Simulation summary

Q: What does harmonic transition-state theory on RPBE//rev-vdW-DF2 give for the reaction Cu(hfac)(cod)* → Cu(cod)* + hfac* on Al/Cu-terminated θ-CuAl2(101) (cod: 1,5-cyclooctadiene, hfac: hexafluoroacetylacetonate) (remark: the surface itself rearranges; it probably has a faster way to split)?
A: The log10 of the reverse rate constant in s⁻¹ at 300 °C, per site at unit coverages is 11.3.

Q: What does LAK with a full core hole on r2SCAN geometries give for an O atom (neighbours Ga at 1.83 Å (which has 4 O), Ga at 1.86 Å (4 O), In at 2.07 Å (5 O)) in amorphous In-Ga oxide (In:Ga = 1:5) (defect-free, quenched sample 6, 1 eV broadening, energy scale calibrated to ZnO's measured peak) (remark: such values missed their lab check; a learned potential made the glass)?
A: The photon energy at which the O K-edge absorption cross section first reaches 0.25 Mb is 532.76 eV, the E_centroid (O K-edge XAS, 528–548 eV) is 538.68 eV, the O K-edge XAS peak position (1st of 3 peaks) is 534.8 eV, the energy position of oxygen K-edge XANES peak 2 of 3 is 540.3 eV and the O K-edge photoabsorption peak location (no. 3 of 3) is 544.1 eV.

Q: What does ωB97M(2) with measured sublimation enthalpies and rev-vdW-DF2's formation energy of the solid give for the reaction MoO2Br2(g) + 5 SiH2I2(g) → MoSi2(s) + SiBr2(g) + 2 SiO(g) + 5/2 H2(g) + 5 HI(g) + 5 I(g) (remark: the same calculation in ωB97M-V missed its lab check)?
A: The ΔH_rxn(298 K) is 12.74 eV.

Q: What does DFT (r2SCAN) give for diffusion of Zn-site Cd via Zn vacancies in ZnO (path: the lowest for long-range travel, charge -2) (remark: a rival form or path lies close; not checked against measurements)?
A: The pressure derivative of the migration barrier, dE_m/dP is 0.0 Å³, the rate of change of the diffusion barrier with equibiaxial tensile strain in the (001) plane is 6 meV/%, the minimum strain derivative of the migration barrier over orientations, uniaxial stress along [100] (tensile strain positive) is -10 meV/% and the maximum strain derivative of the migration barrier over orientations, uniaxial stress along [100] (tensile strain positive) is 7 meV/%.

Task: estimate the r2SCAN+rVV10 result for a single H adatom on bare TaC(100) (remark: this method missed its lab check on barriers).
Answer: surface migration energy by the hopping mechanism, easiest direction 0.783 eV

Task: estimate the binary-encounter-Bethe (BEB) theory on G0W0 levels//ωB97X-D3(BJ) result for gaseous GaMe (name: methylgallium) (remark: this method missed its lab check).
Answer: total electron-impact ionization cross section at the peak 7.17 Å²

Task: estimate the DFT (r2SCAN) result for an O atom (bonded to 2 Ga and 1 Zn; 3.08 Å from the defect) at interstitial H (charge -1; as a hydroxyl; nearest metals Zn at 2.3 Å, Ga at 2.4 Å, Zn at 2.9 Å, Ga at 2.9 Å and Ga at 3.1 Å) in Ga-Zn-O in the amorphous phase (Ga:Zn at. ratio 2:1) (remark: not checked against measurements; a learned potential made the glass; metals trap two of the electrons; includes a lasting rearrangement of the glass; without the cell's charged background, about 0.2 eV higher per unit of positive charge; with the core hole its sign may differ).
Answer: initial-state O 1s core-level shift (CLS) from the mean O binding energy in the defect-free film 0.36 eV and O 1s BE shift (initial state only, same atom, defective minus pristine) -0.13 eV

Task: estimate the r2SCAN+rVV10 result for the removal of one surface atom as Ta(g) on tantalum (110) surface, bare before adsorption, with 13.0 × 10¹⁴ Cl atoms/cm² adsorbed (0.92 nm² supercell) (remark: not checked against measurements; an upper bound).
Answer: lowest removal energy found among the sites, with any ligands supplied by the surface 10.41 eV

Q: What does PBEsol on HSE06 geometries give for the Se-vacancy pair (Se_P–v_In) in InP (charge -1, spin 1/2, about Cs symmetry, nucleus: P with 4 In at 2.56 to 2.58 Å, 4.06 Å from the atom with the most spin, mean of 2 alike)?
A: The N↑ − N↓ in the atom's Voronoi cell is 0.048 electrons.

Q: What does r2SCAN on r2SCAN+rVV10 geometries give for an unsupported 6-cation-layer Hf₀.₅Zr₀.₅O₂ (-111) slab cleaved from the monoclinic P21/c phase (Hf and Zr on alternating cation planes, unpassivated surfaces, 1 Be_Hf and 1 V_O per 44 Å² supercell, dopants in the first (outermost) cation layer) (remark: not checked against measurements)?
A: The ΔE_sol per Be, B4 BeO → m-HfO₂ is 1.038 eV per Be and the doping-induced change in the vacuum level difference (dopant-side surface minus opposite surface) is 0.27 eV.

Task: estimate the r2SCAN on HSE06 geometries result for the Hf-Si pair (Hf_Al–Si_Al) in corundum (Al₂O₃) (q = +1, S = 1/2, approximately C3 symmetry) (remark: this charge is never the stable one).
Answer: N↑ − N↓ summed over all Al atoms 0.02 electrons, N↑ − N↓ summed over all Hf atoms 0.12 electrons, N↑ − N↓ summed over all O atoms 0.44 electrons and N↑ − N↓ summed over all Si atoms 0.42 electrons

Task: estimate the DD-PBE0 on HSE06 geometries result for B on N's site next to Be on B's site in h-BN (space group P63/mmc) (at the measured lattice, charge 0, spin 1/2, about Cs symmetry, nucleus: B with 2 B at 1.59 Å, part of the defect and with the most spin).
Answer: ¹¹B Fermi contact term A_iso 70.3 MHz, ¹¹B anisotropic hyperfine constant b (A∥ = a + 2b) 34.6 MHz, e²qQ/h for ¹¹B -6.16 MHz and N↑ − N↓ in the atom's Voronoi cell 0.550 electrons

Q: What does DD-PBE0 on HSE06 geometries give for the C-Hf pair (C_N–Hf_Al) in AlN (charge +1, spin 1/2, about C3v symmetry, nucleus: Al with 4 N at 1.89 to 1.90 Å, 2.87 Å from the atom with the most spin)?
A: The aluminum-27 nuclear quadrupole coupling eQV_zz/h is 1.77 MHz and the N↑ − N↓ in the atom's Voronoi cell is -0.001 electrons.

Q: What does rev-vdW-DF2 give for solid Re(C5H4I)(CO)3 (C5H4I has SMILES Ic1cc[cH-]c1) (molecular crystal structure, sp. gr. P212121, primitive cell containing 4 f.u.) (remark: this method missed its lab check on differences between like compounds; melting and decomposition are ignored; this method overstates metal-organics' vapor pressures, on average over tenfold; a very soft mode may overstate the entropy and pressure; this functional's sublimation energies depend on the pseudopotentials)?
A: The decadic logarithm of the saturation pressure p_sat in Pa at 25 °C is -0.6, the decadic logarithm of the saturation pressure p_sat in Pa at 75 °C is 1.8, the decadic logarithm of the saturation pressure p_sat in Pa at 125 °C is 3.5 and the sublimation temperature at 1 Torr vapor pressure is 357 K.

Q: What does LAK on r2SCAN geometries give for the β polymorph of Ga₂O₃ (C2/m) with 6.3×10²⁰ phosphorus atoms per cm³ in place of 1.67% of its gallium atoms (periodically repeated neutral dopants, site with 4 O neighbors and point symmetry m, r2SCAN lattice constants of the pristine host, no SOC) (remark: the same calculation in HSE06 missed its lab check)?
A: The rigid-band electron optical mass along [100] of the dopant-free host at the same carrier concentration is 0.468 m_0, the b-axis optical mass m*_opt (undoped host, rigid bands, same electron concentration) is 0.453 m_0 and the Drude optical mass along a × b for the undoped host bands rigidly filled with the same number of conduction electrons is 0.449 m_0.

Task: estimate the DFT (r2SCAN) result for W_i in amorphous GeSe (charge state +5, averaged over the lowest-energy site in each cell) (remark: a learned potential made the glass).
Answer: W Bader charge 1.04 e and net spin magnetization 1 Bohr magnetons

Q: What does optB88-vdW//rev-vdW-DF2 give for cleavage of SiH₃CH₃* into SiH₂CH₃* + H* on a Mo₃Si(110) slab terminated by Si and pre-covered by 7.4 CH₃ per nm² (supercell area of 1.35 nm²) (remark: the same calculation in rev-vdW-DF2 missed its lab check on clean surfaces' barriers; the layer has a lower arrangement that the search missed; the layer rearranges into a higher form than its reference, and a lower one may exist; any barrier to entering the layer is left out)?
A: The TS energy vs. gas-phase reactant is 0.11 eV.

Task: estimate the DFT (r2SCAN) result for Ru (space group Fm-3m) (in compression along [111], other stresses relaxed).
Answer: ρv² of the softest acoustic phonon as q → 0 (compressive strain ε = 4%) 118.2 GPa

Task: estimate the DFT (r2SCAN) result for an O atom (bonded to 3 Ga; 3.81 Å from the defect) at interstitial H (charge +1; as a hydroxyl; nearest metals Zn at 2.4 Å, Ga at 2.5 Å, Ga at 2.5 Å, In at 2.7 Å and In at 2.8 Å) in amorphous In-Ga-Zn-O (In:Ga:Zn = 1:4:1) (remark: such values missed their lab check; a learned potential made the glass).
Answer: electric quadrupole coupling constant C_Q of the O-17 nucleus -4.17 MHz and quadrupole asymmetry parameter η 0.49

Q: What does HISS give for N on O's site in cubic Y2O3 (space group Ia-3) (net spin 1 μB at charge 0 and 0 μB at charge -1) (remark: such values missed their lab check)?
A: The Franck–Condon energy EFC in final charge state 0, from the ground-state geometry of initial charge state -1 is 1.14 eV, the Huang–Rhys factor S for relaxation in charge state 0 from the geometry of charge state -1 is 27, the ħΩ (charge 0, 0/-1 configuration coordinate) is 37 meV, the Franck–Condon energy EFC in final charge state -1, from the ground-state geometry of initial charge state 0 is 1.16 eV, the Huang–Rhys factor S for relaxation in charge state -1 from the geometry of charge state 0 is 26 and the ħΩ (charge -1, 0/-1 configuration coordinate) is 39 meV.

Q: What does HSE06 at r2SCAN's lattice give for the Be-P pair (Be_Ga–P_N) in GaN (charge state +1, C1 symmetry)?
A: The interatomic distance d_Be–N from the defect Be, averaged over 3 adjacent N atoms is 1.696 angstrom.

Q: What does rev-vdW-DF2 give for an ordered monolayer of the thiol C4H10S (R-SH → RS* + H*, R = butyl, H* on a surface anion) on pristine MgO(100) (packing density 4.55 molecules/nm², 2 per supercell) (remark: not checked against measurements; protons moved, so the layer isn't quite the equation's product)?
A: The monolayer formation energy per molecule from the uncoated substrate and the vapor (negative values favorable) is -0.81 eV and the monolayer formation energy per unit area from the uncoated surface and the gas (negative if favourable) is -3.7 eV/nm².

Q: What does ωB97M-V/SMD//B3LYP-D4 with no outer waters give for aqueous [Pd(C2H3N3)2(H2O)2]²⁺ (square planar, singlet, ligand bound by 2 ring N, protonated at ring N ×2; ligand, in any protonation state: 1,2,4-triazole)?
A: The lowest Wiberg bond order from Pd to the ligand's ring N is 0.44, the highest Wiberg bond order from Pd to the ligand's ring N is 0.46, the lowest Pd–OH2 Wiberg bond index is 0.26 and the WBI_max(Pd–OH₂) is 0.28.

Task: estimate the r2SCAN+rVV10 result for wz-AlN with O impurities on 6.25% of anion lattice sites, compensated by vacancies on 2.08% of cation lattice sites ((0001) film at +3% biaxial strain, Al47N45O3 cell, uniform polarization reversal through the layered hexagonal structure).
Answer: switched charge density along c divided by two (Ps) 116.6 μC/cm², mean anion displacement between the two polarization states, relative to the cations 1.057 angstrom and average dynamical charge per anion along the switching path -2.97 e